According to DFT (r2SCAN), the Σ5 (310)[001] symmetric tilt coincidence-site-lattice boundary in CsCl-type IrAl with Sn occupying the Al site (substituted for Al where the boundary is most open, one solute atom per 0.85 nm² of grain boundary) (remark: not checked against measurements) has a ΔE_seg from a substitutional site in bulk IrAl (negative = attractive) of -2.02 eV.

According to RPBE, W replacing Ir at the coincidence interface of IrAl(110) with O-terminated α-quartz SiO₂(0001) (A = 1.27 nm² per solute, coincidence lattice of 10:6 surface meshes, azimuthal rotation 0°, SiO₂ strained by 1.4% and -0.6%) (remark: not checked against measurements; an idealized interface, with no sites tried inside the SiO2; the partner has distorted) has a solute segregation energy to the energetically preferred site from a substitutional site in bulk IrAl (negative if bound) of -2.88 eV.